Simulation summary

formula & space group & method & result \\
\hline
MgFeAlCr3O8 & P1 & r2SCAN+U & mean electron mass 2.10 electron masses \\
Au4Ca2In3 & Cmce & DFT-r2SCAN & unscreened plasma energy of free electrons 4.59 eV; least unscreened plasma energy over polarisations 4.27 eV; lowest plasmon 10.92 eV; plasmonic quality −ε1/ε2 at 633 nm 1.2; sunlight absorbed by an opaque piece 25 %; daylight through a 10 nm film 30 % \\
TmNiGe & Pnma & DFT-r2SCAN & states at the Fermi level per eV per atom of its element (Tm 5d) 0.45; states at the Fermi level per eV per atom of its element (Ni 3d) 0.55; states at the Fermi level per eV per atom of its element (Ge 4s) 0.018; states at the Fermi level per eV per atom of its element (Ge 4p) 0.38 \\
MoZn5 & Cmmm & DFT-r2SCAN & electrons per atom (filled shells, Mo 4d) 6.3; band centre from the Fermi level (filled shells, Mo 4d) -2.11 eV; electrons per atom (filled shells, Zn 3d) 10; band centre from the Fermi level (filled shells, Zn 3d) -7.75 eV \\
Ge7Re3 & Cmcm & DFT-r2SCAN & electrons per atom (filled shells, Re 5d) 6.2; band centre from the Fermi level (filled shells, Re 5d) -3.08 eV; electrons per atom (filled shells, Ge 4s) 1.4; band centre from the Fermi level (filled shells, Ge 4s) -9.07 eV; electrons per atom (filled shells, Ge 4p) 2.6; band centre from the Fermi level (filled shells, Ge 4p) -4.39 eV \\
AgCu2Pd & Cmmm & DFT-r2SCAN & states at the Fermi level per eV per atom of its element (Pd 4d) 0.22; states at the Fermi level per eV per atom of its element (Cu 3d) 0.11; states at the Fermi level per eV per atom of its element (Ag 4d) 0.028 \\
BaO9Si4 & P-6c2 & DFT-r2SCAN & field gradient Vzz (Ba) 17.0 ×10²¹ V/m²; field gradient's asymmetry (Ba) 0.00; quadrupole coupling size (Ba) 96.8 MHz; highest NQR line (Ba) 48.4 MHz \\
AlIn2La3 & P-3m1 & DFT-r2SCAN & nearest neighbours (La–In) 3.33 Å; nearest neighbours (La–Al) 3.35 Å \\